Computed values

| Compound | Symmetry | Case | Theory | Remark | Result |
|---|---|---|---|---|---|
| ferroelectric orthorhombic HfO2 | - | C–C complex (C_O–C_O), charge 0, at a 4-fold site of O, C1 symmetry, local vibrational mode: the 2nd highest of 2, mainly a stretch of Hf-C | RPBE at r²SCAN's lattice | its lab check passed, but had no case like this; may lie within the host's longitudinal optical band | harmonic wavenumber 783 cm-1 |
| CuI* decomposition into Cu* + I* on aluminum-terminated θ-CuAl2(001) with 6.2 C2H5 per nm² already adsorbed | - | 1.46 nm² cell | harmonic transition-state theory on optB88-vdW//rev-vdW-DF2 | the same calculation in rev-vdW-DF2 missed its lab check on clean surfaces' barriers; the surface itself rearranges; the layer rearranges into a lower form than its reference; an adsorbed atom has sunk below the surface; the layer has a lower arrangement that the search missed; the barrier may be too high, as the path starts above the reactants' lowest state; the saddle has no imaginary mode on a rigid slab | log10 of the backward rate constant in s⁻¹ (300 °C, per site at unit coverages) 5.5 |
| amorphous oxide of Ga and Zn in the atomic ratio 1:5 | - | O atom (bonded to 2 Ga and 2 Zn; to 2 Ga and 1 Zn without the defect; 3.68 Å from the defect) at an O vacancy holding one H (charge -1; as H on metal; the missing O was bonded to 1 Ga and 3 Zn; nearest metals Ga at 1.6 Å, Zn at 1.8 Å, Zn at 2.1 Å, Zn at 2.7 Å and Ga at 3.2 Å) | r2SCAN meta-GGA | such values missed their lab check; a learned potential made the glass; metals trap two of the electrons, and in HSE06 such forms are almost never as stable as charge +1 | quadrupole coupling C_Q of ¹⁷O -3.86 MHz; field-gradient asymmetry η 0.64 |
| wet-etch step in which aqueous F⁻ with NH4⁺ cleaves the Si-Si bond of SiH2F-SiH3 (cluster model of Si) | - | 3 further explicit waters, etchant at 1 mol/L, its parts already together, associative path | PBE0-D3(BJ)/SMD//B3LYP-D4 | this method missed its lab check | Gibbs energy barrier at 25 °C (largest rise from the reactants or any minimum reached first) 68.4 kJ/mol; log10 of the Eyring rate per bond in s⁻¹ (25 °C, 1 mol/L of preassociated etchant) 0.8 |
| w-AlN | - | S–vacancy complex (S_N–V_N), charge -1, spin 1/2, about C1 symmetry, nucleus: Al with 4 N at 1.86 to 1.90 Å, 6.07 Å from the atom with the most spin | HSE06 hybrid DFT | the isotropic part lacks core polarization | isotropic ²⁷Al hyperfine coupling a 23.8 MHz; axial ²⁷Al hyperfine coupling b (A∥ = a + 2b) 1.58 MHz |
| Zr at the Σ7 (321)[-111] symmetric tilt grain boundary in fcc Rh | - | substituting for Rh 2.4 Å from the boundary plane, one solute atom per 0.81 nm² | r2SCAN meta-GGA | this method missed its lab check | segregation energy from a substitutional site in bulk Rh (negative if bound) -0.05 eV |
| substrate-free ZrO2 film 5 cation layers thick, cut parallel to the (111) plane of the non-polar Pbcn crystal | - | indexed on a 5.0 × 5.6 × 5.2 Å cell, with 2 × (O replaced by NH) on each face per 48 Å² cell | r²SCAN+rVV10 | not checked against measurements; the Pbcn crystal isn't quite a minimum; it may have no barrier to the lower form; only metastable | mean bond length of N bound to 3 cations (at the surface) 2.10 Å; mean Bader charge of N bound to 3 cations (at the surface) -1.69 e; mean bond length of NH2 bound to 2 cations (at the surface) 2.30 Å; mean Bader charge of NH2 bound to 2 cations (at the surface) -0.63 e |
| V_O–N complex (2 N in place of 2 O next to the vacancy) near the a-SiO2/a-InGaZnO4 interface in model 2 | - | 0.5 Å into the amorphous InGaZnO4 from interface 2 | TASK | one site in one model; the glass itself may hold the carrier; involves a charge at which two N have bonded as N2 or its anion; a nearby site is lower; a lower state of another sort isn't counted; the defect moves or rebonds away from this site; includes a wider rearrangement of the stack; an unsure charge correction; the same calculation in HSE06 missed its lab check | transition level above valence band of amorphous InGaZnO4 (+3/0) 0.98 eV |
| bixbyite In2O3 | Ia-3 | N on O's site next to Zn on In's site, charge +3, spin 1/2, on the In site with 6 O at a mean 2.19 Å, about C1 symmetry, nucleus: Zn with 1 N at 1.93 Å and 3 O at 1.93 to 1.95 Å, part of the defect, 1.93 Å from the atom with the most spin | HSE06 hybrid DFT | the isotropic part lacks core polarization | principal ⁶⁷Zn hyperfine value (smallest in size) 10.0 MHz; principal ⁶⁷Zn hyperfine value (middle in size) 10.7 MHz; principal ⁶⁷Zn hyperfine value (largest in size) 25.1 MHz |
| hydroxylated rutile SnO2(110) with 4.7 on-top OH and 4.7 bridging OH per square nanometre | - | reaction OH* + NH3 → NH2* + H2O (surface group's replacement), 1.29 nm² cell | transition-state theory on HSE06-D3(BJ)//r²SCAN+rVV10 | not checked against measurements; sensitive to the slab's thickness | log10 of the rate constant of crossing the barrier in s⁻¹ (from the adsorbed state, 300 °C) -7.8; log10 of the rate constant of crossing the barrier in s⁻¹ (from the adsorbed state, 400 °C) -4.8 |
| adsorbed AlCl3 on a NiAl(110) surface terminated by aluminum and nickel and already carrying 2.4 acetylacetonate ligands per square nanometer | - | 1.64 nm² cell, acac: acetylacetonate | rev-vdW-DF2 | this method missed its lab check on clean surfaces; the clean surface's cell may differ in width | change in adsorption energy from the clean surface (positive if weaker) -0.05 eV |
| α-Al2O3 | R-3c | C on Al's site next to Ga on Al's site, charge +2, spin 1/2, about C1 symmetry, nucleus: O with 3 Al at 1.77 to 1.87 Å, 2.74 Å from the atom with the most spin | PBEsol on HSE06 geometries | - | isotropic ¹⁷O hyperfine coupling a -2.76 MHz; axial ¹⁷O hyperfine coupling b (A∥ = a + 2b) -6.73 MHz; quadrupole coupling eQVzz/h of ¹⁷O 3.57 MHz; net spin on the atom (in its Voronoi cell) 0.041 electrons |
| amorphous In-Ga-Zn oxide (In:Ga:Zn = 3:2:1) | - | In atom (bonded to 5 O; to 4 O without the defect; 3.42 Å from the defect) at an O vacancy (charge +2; the missing O was bonded to 2 In, 1 Ga and 1 Zn; nearest metals Ga at 2.0 Å, In at 2.1 Å, Zn at 2.2 Å, In at 2.2 Å and In at 3.4 Å) | LAK on r²SCAN geometries | such values missed their lab check, which had only other elements; a learned potential made the glass; the sign means little, as η is near 1 | quadrupole coupling C_Q of ¹¹⁵In -294 MHz |
| F adsorbed on clean ZrN(100), coverage 4.8 nm⁻² | - | reaction HF(g) → F(surface) + 1/2 H2(g), 0.84 nm² cell | rev-vdW-DF2//r²SCAN+rVV10 | not checked against measurements | mean reaction energy (from zero up to this coverage) -2.10 eV |
| Si-centred dangling bond with O₂Si back-bonds near the interface of SiO2 grown on Si(111) | - | 1.4 Å into the amorphous SiO2 from interface 1, total charge 0, reaction: Si-H + H2O → Si-OH + H2 | HSE06 hybrid DFT | one path at one site in one model; not checked against measurements | energy of the initial state relative to the neutral passivated site alone and H2O in the gas 0.05 eV; energy of the transition state relative to the neutral passivated site alone and H2O in the gas 1.68 eV; energy of the final state relative to the neutral passivated site alone and H2O in the gas -0.41 eV |
| adsorbate-free β-Ga2O3(010) | - | surface O atom (bonded to 3 Ga, and to Al of the adsorbate; 0.1 Å above the adsorbate-free surface's top heavy atom) beside reacted AlMe2(OiPr) (split into C4H10AlO (on Ga and O) and CH3 (on Ga)), coverage 0.73 per nm² | r²SCAN ΔSCF on r²SCAN+rVV10 geometries | its lab check passed, but had no case like this; the surface is metastable, as it has a lower form; other products may be lower | core-level O 1s binding energy (from the vacuum level of the adsorbate-free surface, calibrated to one measured line) 536.41 eV; core-level O 1s binding-energy shift (relative to the substrate's own line) 0.06 eV; initial-state part of the O 1s shift (relative to the substrate's own line) 0.13 eV; final-state (screening) part of the O 1s shift (relative to the substrate's own line) -0.07 eV |
| zinc-blende SiGe | F-43m | interstitial vanadium (V, which isn't a vacancy), an ordered alloy, charge +1, spin 2, about Td symmetry, nucleus: Ge with 4 Si at 2.40 Å, 6.21 Å from the atom with the most spin, mean of 24 alike | DD-PBE0 on HSE06 geometries | the ground state is unsure; a mean over unlike nuclei or directions; the isotropic part lacks core polarization | isotropic ⁷³Ge hyperfine coupling a -0.75 MHz; axial ⁷³Ge hyperfine coupling b (A∥ = a + 2b) -0.05 MHz |
| layered hexagonal (held flat) AlN with B on 4.17% of the cation sites and Gd on 4.17% of the cation sites | - | stress-free, one quasi-random Al44B2Gd2N48 cell | HSE06 on r²SCAN+rVV10 geometries | not checked against measurements | energy relative to the wurtzite phase 271.5 meV per formula unit |
| amorphous Al2O3 between W(110) electrodes | - | W atom (bonded to 1 O at 2.23 Å, 8 W at 2.67 to 3.27 Å and 2 Al at 3.00 to 3.13 Å; in the electrode's outer plane) in a stack | PBEsol ΔSCF on r²SCAN geometries | atoms' shifts narrowly missed their lab check; one small model of the interface; the stack has a lower, rebuilt form | core-level W 4f7/2 binding energy (from the Fermi level, calibrated to one measured line) 31.23 eV; core-level W 4f binding-energy shift (relative to the mean line inside the electrode) 0.08 eV; initial-state part of the W 4f shift (relative to the mean line inside the electrode) 0.21 eV; final-state (screening) part of the W 4f shift (relative to the mean line inside the electrode) -0.13 eV |
| amorphous In-Zn oxide (In:Zn = 2:1) | - | O atom (bonded to 3 In and 1 Zn; 3.06 Å from the defect) at an O vacancy holding two H (charge 0; as two H on metals; the missing O was bonded to 3 In and 1 Zn; nearest metals In at 2.0 Å, In at 2.1 Å, In at 2.4 Å, Zn at 2.7 Å and In at 3.3 Å) | HSE06 on r²SCAN geometries | such values missed their lab check; a learned potential made the glass | quadrupole coupling C_Q of ¹⁷O -3.76 MHz |
| AlSb | F-43m | Al primary knock-on atom (PKA), bonded to 4 Sb, 144-atom cell at 0 K, kicked along [-1 0.15 0.55], 46° from pointing at a bonded neighbour, on a line that passes 1.2 Å from the Sb atom 5.0 Å ahead, one trajectory after a recoil of 20.6 eV | r²SCAN molecular dynamics | - | number of vacant Al sites left 1; number of vacant Sb sites left 0.00; number of atoms left out of place (interstitial, shifted or on another element's site) 1; number of atoms that took a like atom's site 0.00; final distance of the struck atom from its site 5.2 Å |
| tetragonal (P42/nmc) ZrO2 with Tm on 12.5% of the cation sites and compensating vacancies on 3.12% of the O sites | - | stress-free, one quasi-random Zr28Tm4O62 cell | DFT (PBEsol) | the same calculation in r2SCAN+rVV10 missed its lab check | energy relative to the polar Pca21 phase -37.8 meV per formula unit |
| zinc-blende GaAs | - | Au substituting for Ga (Au_Ga), in its lowest form at each charge | DD-r²SCAN | the spin is unsure | relaxation volume (charge 0) 4.0 Å³; slope of the formation energy with tensile biaxial strain in the (001) plane (charge 0, minimum over orientations) -57 meV/%; slope of the formation energy with tensile biaxial strain in the (001) plane (charge 0, maximum over orientations) -4 meV/%; slope of the formation energy with tensile strain under uniaxial stress along [110] (charge 0, minimum over orientations) -66 meV/%; slope of the formation energy with tensile strain under uniaxial stress along [110] (charge 0, maximum over orientations) 10 meV/% |
| gas-phase protolysis Ti(CH3)2Cp2 + N2H4 → Ti(NH2NH)(CH3)Cp2 + CH4 | - | - | PBE0-D3(BJ)//ωB97X-D3(BJ) | the same calculation in ωB97M-V missed its lab check on transition metals' reaction enthalpies | reaction enthalpy at 298 K -106.0 kJ/mol |
| interstitial Rh in amorphous As2Se3 | - | charge +3, Fermi level at mid-gap, mean over cells' lowest sites | r²SCAN+rVV10 on r²SCAN geometries | not checked against measurements; a learned potential made the glass; the guest binds to a flaw of the glass in some cells | solution energy (against bulk Rh) 1.00 eV; solution energy (against a free Rh atom) -4.78 eV |
| gas-phase ion-pair formation e⁻ + CuCp(NH3) → CuCp⁻ + NH3⁺ + e⁻ | - | - | CCSD(T)//ωB97X-D3(BJ) | not checked against measurements; a structure keeps a stray imaginary mode | thermochemical threshold energy at 0 K 10.96 eV |
| bare copper (100) substrate | - | band of the antisymmetric deformation of CH3 bonded to Si (mixed with the antisymmetric deformation of CH3 bonded to N; umbrella of CH3 bonded to N; 7 modes per cell) at the reacting site after the step SiMe3(NMe2) → SiMe3* + NMe2*, 1.0 nm² cell | r²SCAN+rVV10 | the product may have lower forms | share of the named motion in the band 76 % |
| gaseous MgCl(OtBu) | - | name: (tert-butoxo)chloromagnesium | G0W0@ωB97X-D3(BJ)//ωB97X-D3(BJ) | not checked against measurements | binding energy of occupied level 14 (counted from the highest, with levels of like energy grouped) 29.7 eV |
| Ga_As near the Al2O3/cation-terminated In0.5Ga0.5As(001) interface | - | 2.6 Å into the In0.5Ga0.5As from interface 1, the upper cation-terminated (001) face of In0.5Ga0.5As against Al2O3, at a site bonded to 2 Ga + 2 In | HISS | one site in one model; one charge is only metastable; includes a wider rearrangement of the stack; not converged with the cell's size; the same calculation in HSE06 missed its lab check | transition level above valence band of In0.5Ga0.5As (0/-1) 1.52 eV; transition level above valence band of In0.5Ga0.5As (0/-2) 1.32 eV |
| free-standing (10-10) La2O3 slab (hexagonal, P-3m1) comprising 4 cation layers | - | indexed on a 3.9 × 3.9 × 6.1 Å cell, 2×1 cell, with 5 H2O taken up on each face per 48 Å² cell | one-shot HSE06 on r²SCAN+rVV10 orbitals and geometries | the same calculation in r2SCAN+rVV10 missed its lab check | surface energy (mean of both faces, relative to the crystal and free H2O at 0 K) -0.90 J/m² |
| Co | Fm-3m | Cu_Co-C_i pair, 108-site supercell, 3.04 Å apart, sharing 3 host neighbours, C beside 6 Co | r2SCAN meta-GGA | - | change in the relaxation volume on pairing 0.0 Å³; largest displacement of a host atom 0.12 Å; Bader charge of Cu -0.11 e; shortest Cu-Co distance 2.49 Å; displacement of Cu off the lattice site 0.01 Å; Bader charge of C -0.96 e |
| α-AlF3 (11-20) surface | - | ligand transfer F* + Sn(acac)2 → acac* + SnF(acac), which hands acac to a top Al atom (originally bonded to 5 F), 1.39 nm² cell | RPBE//r²SCAN+rVV10 | not checked against measurements | energy of the most strongly bound state found (relative to the separated reactants) -1.94 eV; reaction energy (from the most strongly bound state found to the separated products) 0.76 eV |